## Os₂RbO₆ beta-pyrochlore
RPBE results
spin moment of Os: 0.00 μB

## rutile OsO₂
AM05 results
spin moment of Os: 0.00 μB

## KOs2O6 [Fd-3m]
BEEF-vdW results
spin moment of Os: 0.00 μB

## β-pyrochlore Os₂CsO₆
rVV10 results
spin moment of Os: 0.00 μB